| Formula | System | Method | Remark | Result |
|---|---|---|---|---|
| Co interstitial impurity inside a free-standing trigonal-prismatic (2H) MoSe2 monolayer | - | HSE | the same atoms are lower as another defect; such sites, shapes and spins missed their lab check | net magnetic moment from spin at q = -1 0.0 μ_B; Co–Mo bond length to the nearest neighbor (q = -1) 2.26 Å; Bader charge on Co (q = -1) -0.01 e |
| oxygen vacancy complexed with NH in the vicinity of the SiO2/InGaZnO4 interface (both amorphous, model 2) | 0.5 Å into the a-InGaZnO4 from interface 1 | HSE | one site in one model; the passivant doesn't stay bonded at the defect | total spin magnetisation in charge state +4 2 μ_B; maximum on-site spin moment from Hirshfeld partitioning, on N, charge state +4 1.53 μ_B |
| Ga_Al near the a-Al2O3/a-InGaZnO4 interface | 4-coordinated site (all O) in amorphous Al2O3, 1.8 Å away from interface 1 | HSE | one site in one model | total spin magnetisation in charge state 0 0.00 μ_B; closest-neighbor bond length of the Ga atom, to O, charge state 0 1.84 Å; intrinsic atomic orbital (IAO) partial charge of Ga in charge state 0 1.20 e |
| interstitial H near the interface of amorphous Al2O3 on amorphous In3GaZn2O8 | 0.5 Å into the amorphous Al2O3 from interface 2, bonded to 1 O at charge +1, bonded to 1 In + 1 Zn at charge -1 | HSE | one site in one model | total spin magnetisation in charge state -1 0.00 μ_B; closest-neighbor bond length of the H atom, to Zn, charge state -1 1.702 Å; intrinsic atomic orbital (IAO) partial charge of H in charge state -1 -0.34 e |
| adatom of Cl on free-standing pentagonal monolayer PdSe2 | - | HSE | such sites, shapes and spins missed their lab check | net magnetic moment from spin at q = +1 0.0 μ_B; Cl–Se bond length to the nearest neighbor (q = +1) 2.18 Å; perpendicular height of the Cl atom above the sheet's outermost atomic plane for q = +1 1.84 Å; Bader charge on Cl (q = +1) -0.29 e; net magnetic moment from spin at q = 0 1 μ_B; Cl–Pd bond length to the nearest neighbor (q = 0) 2.44 Å |
| Re_W point defect in 1L Janus WSSe (2H), free-standing | - | HSE | such sites, shapes and spins missed their lab check | net magnetic moment from spin at q = +1 0.0 μ_B; Re–S bond length to the nearest neighbor (q = +1) 2.39 Å; Bader charge on Re (q = +1) 0.82 e; net magnetic moment from spin at q = 0 1 μ_B; Re–S bond length to the nearest neighbor (q = 0) 2.35 Å; Bader charge on Re (q = 0) 0.85 e |
| C vacancy near the SiO2/4H-SiC(0001) and (000-1) interfaces | in 4H-SiC, 1.3 Å from Si-face SiO2/4H-SiC(0001) interface 1, site coordinated by 4 Si | HSE | one site in one model; the defect moves or rebonds away from this site | total spin magnetisation in charge state +1 1 μ_B; smallest Si-Si interatomic distance across the vacant site (charge state +1) 3.11 Å; maximum on-site spin moment from Hirshfeld partitioning, on Si, charge state +1 0.45 μ_B |
| H_i point defect near the interface of a-Al2O3 on a-InGaZn4O7 | within amorphous InGaZn4O7, 2.1 Å off interface 2, attached to 1 O in charge state q = +1, to 1 O in charge state q = -1 | HSE | one site in one model; the H stays a proton, with its electrons on the stack's own atoms; its depth differs with its charge | total spin magnetisation in charge state -1 0.00 μ_B; closest-neighbor bond length of the H atom, to O, charge state -1 0.989 Å; intrinsic atomic orbital (IAO) partial charge of H in charge state -1 0.34 e |
| one O2 molecule on a suspended pristine bilayer of hexagonal SiO2 | at the maximum of the minimum-energy path through the sheet | RPBE-D3(0) on r2SCAN+rVV10 geometries | - | total magnetic moment 2 μ_B |
| Cu substitutional at the Ga site of freestanding single-layer GaS | - | HSE | such sites, shapes and spins missed their lab check | net magnetic moment from spin at q = 0 0.0 μ_B; Cu–S bond length to the nearest neighbor (q = 0) 2.20 Å; Bader charge on Cu (q = 0) 0.45 e; net magnetic moment from spin at q = -1 1 μ_B; Cu–S bond length to the nearest neighbor (q = -1) 2.29 Å; Bader charge on Cu (q = -1) 0.36 e |
| silicon dangling bond with three silicon neighbors after hydrogen addition, close to the interface of Al2O3 with Si(001) | d = 0.6 Å into Si, interface 2: lower Si(001)/Al2O3 | HSE | one site in one model | total spin magnetisation in charge state 0 0.00 μ_B |
| missing N atom near the interface of a SiO2 film on GaN(1-100) | 1.8 Å into the GaN from interface 2, site bonded to 4 Ga | HSE | one site in one model | total spin magnetisation in charge state -2 1 μ_B; smallest Ga-Ga interatomic distance across the vacant site (charge state -2) 2.40 Å; maximum on-site spin moment from Hirshfeld partitioning, on Ga, charge state -2 0.20 μ_B |
| an O vacancy near the interface of Al2O3 on GaN(0001) | 3.2 Å into the amorphous Al2O3 from interface 2, the N face, (000-1), of GaN against Al2O3, at a site bonded to 3 Al | HSE | one site in one model | total spin magnetisation in charge state 0 0.00 μ_B; smallest Al-Al interatomic distance across the vacant site (charge state 0) 3.08 Å |
| free-standing 1T-PtSe2 monolayer with Ti at the Pt site | - | HSE | such sites, shapes and spins missed their lab check | net magnetic moment from spin at q = -1 1 μ_B |
| Si•(O₂Si) dangling bond near the Si(001)/SiO2 boundary in interface model 2 | 0.9 Å into the a-SiO2 from interface 1 | HSE | one site in one model; the defect moves or rebonds away from this site | total spin magnetisation in charge state +1 0.00 μ_B; closest-neighbor bond length of the Si atom, to O, charge state +1 1.628 Å; intrinsic atomic orbital (IAO) partial charge of Si in charge state +1 1.48 e |
| regular As-As bond near the Al2O3/As-terminated In0.5Ga0.5As(001) interface | 1.2 Å into the In0.5Ga0.5As from interface 1, the upper As-terminated (001) face of In0.5Ga0.5As against Al2O3, at a site bonded to 1 As + 1 Ga + 1 In | HSE | one site in one model | total spin magnetisation in charge state +2 0.00 μ_B; smallest As-As interatomic distance across the vacant site (charge state +2) 4.30 Å |